First-principles data

vacuum-separated HfO2 (-111) slab containing 5 cation layers and constructed from the monoclinic structure (space group P21/c), at +1.5% biaxial strain, bare; one-shot HSE06 on r2SCAN+rVV10 orbitals and geometries (remark: this method missed its lab check; the k-mesh can miss a band edge); ionization energy from the bulk VBM averaged over both surfaces 7.90 eV
freestanding (100)-oriented antipolar Pbca ZrO2 thin film with a thickness of 7 cation layers, indexed on a 10.1 × 5.3 × 5.1 Å cell, bare; one-shot HSE06 on r2SCAN+rVV10 orbitals and geometries (remark: not checked against measurements; the k-mesh can miss a band edge); E_vac − E_VBM at the surface with the higher E_vac 8.15 eV; ionization energy of the surface with the lower vacuum level 8.04 eV; EA (higher-vacuum-level surface) 3.12 eV; electron affinity Eea of the termination with the lower vacuum energy 3.01 eV; calculated band-gap energy (counting any surface states) 5.0 eV
vacuum-separated Hf0.5Zr0.5O2 (101) slab containing 5 cation layers and constructed from the monoclinic structure (space group P21/c), Hf and Zr in alternate planes, bare; HSE06 on r2SCAN+rVV10 geometries (remark: not checked against measurements; the k-mesh can miss a band edge); E_vac − E_VBM at the surface with the higher E_vac 8.03 eV; ionization energy of the surface with the lower vacuum level 7.29 eV; EA (higher-vacuum-level surface) 2.51 eV; electron affinity Eea of the termination with the lower vacuum energy 1.76 eV; calculated band-gap energy (counting any surface states) 5.5 eV
free-standing Al2O3(010) (θ parent phase, C2/m, thickness of 12 cation layers), indexed on a 11.8 × 2.9 × 5.6 Å cell, bare; one-shot HSE06 on r2SCAN+rVV10 orbitals and geometries (remark: this method missed its lab check; the k-mesh can miss a band edge); ionisation energy I from bulk Ev at the face with higher E_vac 8.50 eV; bulk-referenced ionization potential on the side with the lower vacuum level 8.37 eV
freestanding 3-cation-layer (100) slab cleaved from bulk C2/m β-Ga2O3, indexed on a 12.2 × 3.0 × 5.8 Å cell, bare; r2SCAN+rVV10 (remark: the same calculation in HSE06 missed its lab check; the k-mesh can miss a band edge); ionisation energy I from bulk Ev at the face with higher E_vac 9.37 eV; bulk-referenced ionization potential on the side with the lower vacuum level 7.32 eV
a free-standing (110) film of 4 cation layers cut from rutile (P42/mnm) TiO2, 2×1 cell, with 4 H2O taken up on each face per 38 Å² cell; r2SCAN+rVV10 (remark: not checked against measurements; some molecules are loosely bound and turn easily; sensitive to the arrangement of H; the k-mesh can miss a band edge); E_vac − E_VBM averaged over both surfaces 6.59 eV; χ (mean of both faces) 4.19 eV; calculated band-gap energy (counting any surface states) 2.4 eV
a free-standing (100) film of 6 cation layers cut from cubic (fluorite, Fm-3m) CeO2, with 4 H2O taken up on each face per 29 Å² cell; HSE06 on r2SCAN+rVV10 geometries (remark: not checked against measurements; some molecules are loosely bound and turn easily; sensitive to the arrangement of H; the k-mesh can miss a band edge); E_vac − E_VBM averaged over both surfaces 8.11 eV; χ (mean of both faces) 4.55 eV; calculated band-gap energy (counting any surface states) 3.6 eV